compound & system & theory & remark & result \\
\hline
clean TiN(100) surface & surface Ti atom (bonded to 5 N, and to O of the adsorbate; 0.5 Å above the adsorbate-free surface's top heavy atom) beside the adsorbed product of the step RuO4 → RuO3* + O*, adsorption density 0.86 nm⁻² & RPBE ΔSCF on r2SCAN+rVV10 geometries & its lab check passed, but had no case like this; may be in another magnetic state; the product may have lower forms & Ti 2p3/2 binding energy shift relative to the substrate peak 0.05 eV \\
bare TiSi$_2$ (001) substrate (C54 phase) & surface Ti atom (bonded to H and 8 Si; level with the adsorbate-free surface's top heavy atom) beside adsorbed atomic H, adsorption density 0.64 nm⁻² & r2SCAN ΔSCF on r2SCAN+rVV10 geometries & its lab check passed, but had no case like this; the thin slab distorts; the surface is metastable, as it has a lower form & Ti 2p3/2 binding energy shift relative to the substrate peak 0.51 eV; initial-state contribution to the substrate-referenced titanium 2p3/2 binding-energy shift 0.81 eV; final-state contribution to the Ti 2p3/2 core-level shift relative to the substrate peak -0.30 eV \\
TiO$_2$(001) (anatase, hydroxylated, terminal OH at 4.7 nm⁻²) & surface Ti atom (bonded to 5 O, and to O of the adsorbate; 1.6 Å below the adsorbate-free surface's top heavy atom) beside intact adsorbed iPrOH, adsorption density 0.78 nm⁻² & PBEsol ΔSCF on r2SCAN+rVV10 geometries & the real surface's full reconstruction is left out; less sure for a transition metal in a compound & Ti 2p3/2 binding energy shift relative to the substrate peak 0.02 eV \\
Ru(0001) slab with an ordered (2×2) overlayer of O adatoms in threefold hcp positions (¼ monolayer) & Ti atom (in C6H18N3Ti; bonded to 3 N, and to 2 O of the surface) of the adsorbed product of the step Ti(NMe2)4 → Ti(NMe2)3* + NMe2*, adsorption density 0.99 nm⁻² & RPBE ΔSCF on r2SCAN+rVV10 geometries & not checked against measurements; the product may have lower forms; less sure for a transition metal in a compound & core-level Ti 2p3/2 binding-energy shift (relative to Ti bonded to 4 N in gaseous Ti(NMe2)4, after adding the adsorbate-free surface's work function) -0.10 eV \\